First-principles data

According to DFT (r2SCAN), RbSnIO6 (P6_322, no. 182) has an I 5p orbital occupancy per atom of 1.5, a band center ε_5p − E_VBM of occupied I states of -5.56 eV, an O 2p orbital occupancy per atom of 5.0 and a band center ε_2p − E_VBM of occupied O states of -1.95 eV.